{"formula": "F-modified Ge(100) (12.5 F atoms/nm² added to the clean p(2×2) buckled-dimer surface)", "case": "recoil ejection of GeF from the surface, collective outward surface-normal recoil of 5.754 eV on GeF, 2 Ge-Ge and 2 Ge-F substrate bonds, Ge 1.73 Å below the highest atom, 1.28 nm² cell, 0 K, one trajectory", "xc": "r2SCAN molecular dynamics", "sphere-integrated magnetic moment on the GeF fragment after 15.71 fs [μB]": 0.00, "sphere-integrated magnetic moment on the GeF fragment after 33.33 fs [μB]": 0.00, "sphere-integrated magnetic moment on the GeF fragment after 52.95 fs [μB]": 0.00, "sphere-integrated magnetic moment on the GeF fragment after 75.83 fs [μB]": 0.00, "sphere-integrated magnetic moment on the GeF fragment after 98.71 fs [μB]": 0.00, "sphere-integrated magnetic moment on the GeF fragment after 121.6 fs [μB]": 0.00}